First-principles data

Calculations on TaS2 (tantalum disulfide) [Pa-3, no. 205] with r2SCAN+rVV10 (remark: doubtful: it includes the strain energy of another functional's geometry) yield a relative energy vs. the R-3m polymorph of 403.3 meV per atom.